DFT results

Cu$_{2}$InBSe$_{4}$ (space group I$\bar{4}$) by HSE06 hybrid DFT → computed band gap E$_{g}$ 1.7 eV
Zn$_{2}$TeSe (space group I$\bar{4}$2d) by HSE06 hybrid DFT → computed band gap E$_{g}$ 2.2 eV; vs experiment: ZnSe0.5Te0.5 (alloy, F-43m): band gap = 2.12 eV